Formula; Symmetry; System; Method; Remark; Result; lab value
C5FeO5; C2/c, monoclinic; pressurized to 2 GPa; r²SCAN+rVV10; -; electron effective mass 3.44 m0; -
Sn5S2SeTe2; R-3m; +1.6% biaxial strain in the (0001) plane; PET-OMAD-S (machine-learned potential); -; average volume per atom 27 A^3/atom; -
LaCrO3; Imma, orthorhombic; -; TASK; -; theoretical minimum direct band gap 2.326 eV; LaCrO3 (orthorhombic, Pnma): optical gap = 3.4 eV (optical measurement)
Cs2LiAlH6; Fm-3m; -; r²SCAN; -; theoretical minimum direct band gap 3.207 eV; -
AlB3As4; R3m, rhombohedral; -; HSE06; -; "a-axis lattice constant 3.511 Å; c-axis length 35.27 Å; D_calc 4.751 g/cm^3; average nearest-neighbour interatomic distance 2.107 Å; minimum first-shell distance around As 2.069 Å; maximum first-shell As–neighbour separation r_max 2.305 Å"; -
RhCo5; P-62m; -; WC; -; net spin moment 1.5 μB per atom; -
CaAuBi; P4/nmm, tetragonal; -; PBEsol; without LO-TO splitting; maximum zone-center phonon frequency (no LO-TO splitting) 169 1/cm; -
RbIrS2; P-3m1; -; MACE-MPA-0+D3(BJ) (machine-learned potential); -; average volume per atom 21 A^3/atom; -
LaFeO3; Imma, orthorhombic; +0.8% equibiaxial strain in (001); r²SCAN; -; "maximum first-shell La–neighbour separation r_max 3.215 Å; strain perpendicular to the (001) plane -0.526 %"; -
NbVSSe3; P3m1, trigonal; -; r²SCAN+rVV10; -; "D(E) averaged from about 0.2 eV below to about 0.2 eV above EF 0.571 states/eV per atom; spin polarisation of the electronic states near the Fermi level 45.70 %; largest on-site spin moment 1.360 μB"; -
C4H12CuN2O4; P21/c, monoclinic; pressurized to 1 GPa; r²SCAN+D3(BJ); doubtful: two programs disagree under rVV10; hole eff. mass (directional harmonic avg.) 4.813 m0; -
InAl3P4; Amm2, orthorhombic; -1% equibiaxial strain in (100); WC; -; average volume per atom 22 A^3/atom; -
CoNiInSb; Pmma, orthorhombic; +3% equibiaxial strain in (100); MACE-MPA-0 (machine-learned potential); -; "strain energy Es 13.65 meV/atom; average in-plane normal stress (+ tensile, − compressive) 4.062 GPa"; -
MoBr4; C2/m; -0.8% uniaxial strain along [001]; rVV10; -; "largest on-site spin moment 0.754 μB; strain energy Es 0.137 meV/atom; applied uniaxial stress (σ > 0 for tension) -0.132 GPa"; -
Ir3Ag4Cu; P2/m, monoclinic; lattice fixed to that of Co3Ag4Cu; r²SCAN; -; "R(589 nm) 70.01 %; index of refraction at 589 nm 2.292; extinction coefficient k at 589 nm 4.442; index of refraction at 193 nm 1.205; extinction coefficient k at 193 nm 1.637"; -
Re2S2TeSe; Imm2, orthorhombic; -; PET-MAD-S 1.6 (machine-learned potential); -; E_form -0.5 eV per atom; -